Calculated properties

- Zr2CH in P3m1: r2SCAN min ω<sub>opt</sub>(Γ) 168 cm^-1, maximum phonon frequency ω<sub>max</sub> at the Gamma point (no NAC) 1276 cm^-1